Simulation summary

Within GGA-PBEsol, a neutral Sn vacancy in Ba2SnBi2 [P4/mbm] (30-atom cell, from the pure elements) is found to have a defect formation enthalpy ΔHf of 0.59 eV.
Within SevenNet-l3i5 (machine-learned potential), a neutral O vacancy in KAgO2 [Pmmm] (32-atom cell, from the pure elements) is found to have a defect formation enthalpy ΔHf of 1.13 eV.
Within r2SCAN+SOC, a neutral Sr-on-La antisite in SrLaGe4 [I-4m2] (30-atom cell, from the pure elements) (remark: doubtful: it includes the strain energy of another functional's geometry) is found to have a defect formation enthalpy ΔHf of 0.62 eV.
A neutral Ir vacancy (site 3 of 4) in ZrTa2Ir9 [P4/mmm] (24-atom cell, from the pure elements) was studied in HSE (remark: doubtful: it includes the strain energy of another functional's geometry), where its defect formation enthalpy ΔHf equals 4.11 eV.